First-principles data

| compound | symmetry | case | theory | result |
|---|---|---|---|---|
| ZnCuAl | Ama2 | on the lattice of AuCuAl | GGA-PBEsol | electronic DOS in a window of about ±0.2 eV centered on the Fermi energy 0.220 states/eV per atom; unscreened plasma energy averaged over polarisation directions 5.046 eV; ρ0λ averaged over transport directions 17.02 10⁻¹⁶ Ω m² |
| tetragonal Ti3Cu | P4/mmm | - | rMS-RPBEl | electronic DOS in a window of about ±0.2 eV centered on the Fermi energy 0.903 states/eV per atom; ⟨vF⟩ 2.083 10⁵ m/s |
| tetragonal Zn4SnSe5 | I4/mmm | lattice fixed to that of Cd4SnSe5 | r2SCAN+SOC | electronic DOS in a window of about ±0.2 eV centered on the Fermi energy 0.181 states/eV per atom |
| trigonal Mo2TaW2N5 | P3m1 | - | GGA-PBEsol | electronic DOS in a window of about ±0.2 eV centered on the Fermi energy 0.439 states/eV per atom; isotropic shear modulus μ (Hill approximation) 186.2 GPa; polycrystalline Young's modulus (Hill) 480.1 GPa; stiffness matrix element C11 654.6 GPa; stiffness matrix element C12 202.3 GPa; stiffness matrix element C13 240.4 GPa |